* Ru(0001) fully covered with fcc-site H, surface Ru atom (bonded to 2 H and 9 Ru, and to Sn of the adsorbate; 0.1 Å above the adsorbate-free surface's top heavy atom) beside reacted Sn(NMe2)4 (split into C6H18N3Sn (on Ru) and C2H7N (with H from the slab, with no bond to the surface)), adsorbate coverage of 0.99 per nm²: r2SCAN ΔSCF on r2SCAN+rVV10 geometries (remark: its lab check passed, but had no case like this; other products may be lower) binding energy Eb of the ruthenium 3d5/2 level with respect to the Fermi energy after calibration to one experimental line 279.79 eV, EB(Ru 3d5/2) − EB(substrate Ru 3d5/2) -0.20 eV, initial-state contribution to the Ru 3d5/2 core-level shift relative to the substrate peak -0.22 eV, final-state (screening) contribution to the Ru 3d5/2 binding energy shift from the substrate line 0.02 eV
* clean RuAl(110), surface Ru atom (bonded to 6 Al and 4 Ru, and to Cl and Al of the adsorbate; 0.1 Å above the adsorbate-free surface's top heavy atom) beside intact adsorbed AlMe2Cl, adsorbate coverage of 1.00 per nm²: r2SCAN ΔSCF on r2SCAN+rVV10 geometries (remark: its lab check passed, but had no case like this; its calibration, in a metal, may not carry over; at best metastable, as a reacted form is lower) binding energy Eb of the ruthenium 3d5/2 level with respect to the Fermi energy after calibration to one experimental line 278.79 eV